DFT results

## Ag₅Se₂F₂ (C2/m, #12)
r2SCAN results
bulk modulus: 52 GPa

## CuSiF₆ (P1̄, #2)
r2SCAN results
elastic constant (C24): -10.1 GPa
elastic constant (C25): 7.7 GPa
elastic constant (C26): -4.9 GPa
elastic constant (C34): 21.9 GPa
elastic constant (C35): -7.8 GPa
elastic constant (C36): -2.3 GPa

## scheelite-type ScVO₄
r2SCAN results
electron density of states mass: 6.5 m_e
effective density of conduction states at 300 K: 4.1e+20 per cm³
distance to the next conduction band: 0.00 eV
hole mass: 2.8 m_e
hole density of states mass: 7.3 m_e
effective density of valence states at 300 K: 4.9e+20 per cm³

## C₂₈H₃₂N₆ (P1̄, #2)
r2SCAN+rVV10 results
electron effective mass: 7.80 electron masses